{"compound": "β-carborundum", "system": "W substitutional on Si, lowest-energy configuration for each charge state", "method": "HSE06 hybrid DFT", "remark": "not checked against measurements", "defect relaxation volume for q = 0 [Å^3]": 8.0, "formation energy sensitivity to equibiaxial tensile strain in the (001) plane for the defect with charge 0, ∂E_form/∂ε [meV/%]": -153, "strain derivative of the defect formation energy under uniaxial tension along [110], charge state 0 [meV/%]": -81}
{"compound": "diamond cubic elemental silicon", "system": "complex of substitutional Al and substitutional Sn, lowest-energy configuration for each charge state", "method": "r2SCAN meta-GGA", "remark": "the pair may not be bound", "relaxation volume in charge state -1 with the Fermi level at the valence band maximum [Å^3]": 16.5, "V_rel (q = -1, E_F = CBM) [Å^3]": 19.4, "sensitivity of the defect formation energy to biaxial tensile strain in the (001) plane, charge state -1, electron chemical potential at the VBM [meV/%]": -127, "dE_f/dε for uniaxial stress ∥ [110] (ε > 0 in tension, q = -1, E_F = E_VBM, min. over orientations) [meV/%]": -62, "upper limit over orientations of the formation energy vs. tensile strain slope, uniaxial stress along [110], charge -1, Fermi energy at the valence band edge [meV/%]": -57}
{"compound": "m-zirconium oxide", "system": "Si at an interstitial site, at the lowest point of the migration energy curve", "method": "DFT (PBEsol)", "remark": "not checked against measurements", "relaxation volume in charge state +4 with the Fermi level at the valence band maximum [Å^3]": 6.1, "V_rel (q = +4, E_F = CBM) [Å^3]": 9.9}
{"compound": "α-aluminium oxide", "system": "N substitutional on O, lowest-energy configuration for each charge state", "method": "HSE06 hybrid DFT", "remark": "the spin is unsure; not checked against measurements", "relaxation volume in charge state +1 with the Fermi level at the valence band maximum [Å^3]": 3.7, "V_rel (q = +1, E_F = CBM) [Å^3]": 11.9, "sensitivity of the defect formation energy to biaxial tensile strain in the (001) plane, charge state +1, electron chemical potential at the VBM [meV/%]": -70, "dE_f/dε for uniaxial stress ∥ [100] (ε > 0 in tension, q = +1, E_F = E_VBM, min. over orientations) [meV/%]": -47, "upper limit over orientations of the formation energy vs. tensile strain slope, uniaxial stress along [100], charge +1, Fermi energy at the valence band edge [meV/%]": -5}
{"compound": "rock salt zirconium mononitride", "system": "S substitutional on N", "method": "r2SCAN meta-GGA", "remark": "not checked against measurements", "V_rel [Å^3]": 11.3, "rate of change of formation energy with (001) in-plane biaxial tensile strain [meV/%]": -292, "strain coefficient of the formation energy for uniaxial stress along [100], tension positive [meV/%]": -121}
{"compound": "monoclinic hafnium dioxide", "system": "Au substitutional on Hf, lowest-energy configuration for each charge state", "method": "HSE06 hybrid DFT", "remark": "not checked against measurements", "relaxation volume in charge state +2 with the Fermi level at the valence band maximum [Å^3]": 0.8, "V_rel (q = +2, E_F = CBM) [Å^3]": 0.9}
{"compound": "hexagonal gallium(III) nitride", "system": "Y substitutional on Ga, lowest-energy configuration for each charge state", "method": "HSE06 hybrid DFT", "remark": "not checked against measurements", "defect relaxation volume for q = 0 [Å^3]": 11.2, "formation energy sensitivity to equibiaxial tensile strain in the (001) plane for the defect with charge 0, ∂E_form/∂ε [meV/%]": -254, "strain derivative of the defect formation energy under uniaxial tension along [100], charge state 0 [meV/%]": -86}
{"compound": "wurtzite aluminium nitride", "space_group": "P6₃mc", "system": "In substitutional on Al, lowest-energy configuration for each charge state", "method": "DD-r²SCAN", "remark": "not checked against measurements", "defect relaxation volume for q = 0 [Å^3]": 8.7, "formation energy sensitivity to equibiaxial tensile strain in the (001) plane for the defect with charge 0, ∂E_form/∂ε [meV/%]": -171, "strain derivative of the defect formation energy under uniaxial tension along [100], charge state 0 [meV/%]": -61}